isolated system of one neutral boron atom and one neutral potassium atom, for the lowest state found, signed by the polarity of the potassium end by scalar-relativistic r²SCAN -> dipole moment (2.2 Å apart) 7.59 D
cubic Pt (Fm3̄m), F at a vacancy trap site by r²SCAN (remark: not checked against measurements; run without spin, though r2SCAN would give the crystal moments) -> log10 of the vacancies per host atom needed to trap half of the F (100 °C) -36.2, log10 of the vacancies per host atom needed to trap half of the F (400 °C) -20.4, log10 of the vacancies per host atom needed to trap half of the F (800 °C) -13.1
antipolar orthorhombic (Pbca) ZrO2 with Si on 3.12% of the cation sites, stress-free, one quasi-random Zr31SiO64 cell by r²SCAN+rVV10 (remark: not checked against measurements) -> shortest edge of the pseudocubic cell 5.021 Å, middle edge of the pseudocubic cell 5.082 Å, longest edge of the pseudocubic cell 5.242 Å
RuAl(110) (CsCl-type) / TiN(111) (rock-salt, 7 atomic layers, N-terminated) / RuAl(110) (CsCl-type) stack, bottom-to-top order, 6:10:6 commensurate interface supercell (surface cells per layer), max. strain 1.6%, layer-to-layer twist of close-packed rows 19°, then 19° by RPBE (remark: the same calculation in r2SCAN missed its lab check; an idealized interface) -> work of adhesion (between the TiN and the upper RuAl) 2.02 J/m²
H/Si(100)-(2×1) at one H per dimer atom, reaction GeCl4 → GeCl3* + Cl* (opening one of the surface's Si-Si bonds), 1.18 nm² periodic slab model by ωB97M-V//r²SCAN+rVV10 (remark: not checked against measurements) -> reaction energy (from the separated reactants to the adsorbed products) -1.02 eV
ZnInGaO4 (R3m), Ir on Ga's site by r²SCAN -> distance from the Ir atom to its nearest neighbour, O (charge 0) 1.97 Å, displacement of the Ir atom from the lattice site (charge 0) 0.36 Å, distance from the Ir atom to its nearest neighbour, O (charge -1) 1.97 Å, displacement of the Ir atom from the lattice site (charge -1) 0.55 Å
single Au adatom on monolayer WSe₂ by rev-vdW-DF2 (remark: the same calculation in r2SCAN+rVV10 missed its lab check on barriers) -> hopping diffusion barrier in the easiest direction 0.048 eV
monoclinic B₂CI₅La₄ (C2/m), r2SCAN-relaxed structure, b < c < a by PBEsol + Boltzmann transport with a constant mean free path (remark: the same calculation in r2SCAN missed its lab check; without dispersion, so weakly bound layers or chains may lie too far apart; a component's sign depends on the scattering that is assumed; so anisotropic that a polycrystal's value can lie far from the mean; numerically unsure, as it hardly conducts in one direction) -> ordinary weak-field Hall coefficient at 295 K (negative if electron-like) (averaged over directions) -47.5 ×10⁻¹⁰ m³/C
CHCCHCHC* → CCHCHC* + CH* on Si-terminated NbSi₂(101̄2) by harmonic transition-state theory on r²SCAN+rVV10//rev-vdW-DF2 (remark: the same calculation in rev-vdW-DF2 missed its lab check on barriers; the saddle has no imaginary mode on a rigid slab; the barrier may be too low, as DFT didn't follow the whole path) -> log10 of the forward rate constant in s⁻¹ (200 °C) -4.4, log10 of the forward rate constant in s⁻¹ (300 °C) -1.3, log10 of the forward rate constant in s⁻¹ (400 °C) 0.8, log10 of the backward rate constant in s⁻¹ (300 °C, per site at unit coverages) -6.0
hexagonal B₂Ti (P6/mmm), Co dissolved, chemical-potential range limited by precipitation of the pure elements or by vacancies forming spontaneously, without other compounds as competing phases by PBEsol on r²SCAN geometries (remark: not checked against measurements; may not be converged with the cell's size; this route is in doubt) -> equilibrium activation energy of diffusion as an interstitial, from its most stable site (Ti-rich) 5.02 eV, equilibrium activation energy of diffusion as an interstitial, from its most stable site (B-rich) 6.07 eV
CoSi2 (Fm-3m), free-standing 1.84 nm thick (111) film, 18 atomic layers, both faces Si-terminated and cut 0.77 Å above the next Co layer, with 8.2 O atoms/nm² adsorbed in an ordered layer on the top face by RPBE on rescaled r²SCAN geometries (remark: not checked against measurements) -> adsorption energy per O atom (against ½ O2, negative if bound, without zero-point energy) -2.22 eV
gaseous iPrCpH, name: 1-isopropylcyclopentadiene by ωB97M-V//ωB97X-D3(BJ) -> change in the cation's energy on relaxing from the neutral's geometry -0.22 eV
Al₂O₃/Si(001), Al atom (bonded to 4 O at 1.67 to 1.83 Å; 1.6 Å into the amorphous Al2O3 from the interface) in a stack by r²SCAN ΔSCF on HSE06 geometries (remark: atoms' shifts narrowly missed their lab check; one small model of the interface; the frozen core made Al's shifts 12% off in test molecules) -> core-level Al 2p binding-energy shift (relative to the mean line inside the amorphous Al2O3) -0.88 eV
clean molybdenum (110) surface, ordered monolayer of the sulfonic acid C4H10O3S (R-SO3H → RSO3* + ½ H2, R = butyl), 4.09 molecules/nm², 2 per cell by BEEF-vdW on rev-vdW-DF2 geometries (remark: this kind of calculation missed its lab check; such changes were mostly too negative) -> change in work function on coating -2.75 eV
gaseous InMe(NMe2)2, name: bis(dimethylamido)(methyl)indium by B2GP-PLYP-D3(BJ)//ωB97X-D3(BJ) (remark: not checked against measurements) -> vertical ionization energy 7.41 eV, adiabatic ionization energy 6.92 eV, adiabatic electron affinity 0.50 eV, anion vertical detachment energy 1.20 eV
short-circuited W(110)/Hf₀.₅Zr₀.₅O₂(001)/W(110) capacitor with a polar Pca2_1 film, abrupt-interface single-domain slab with 8 cation planes, ordered cation arrangement, -2% equibiaxial strain, film lattice imposed in plane on bcc W, zero of polarization at cubic fluorite by r²SCAN+rVV10 (remark: not checked against measurements) -> lower principal strain of the electrode to fit the film (positive if tensile) -1.7 %, higher principal strain of the electrode to fit the film (positive if tensile) 0.1 %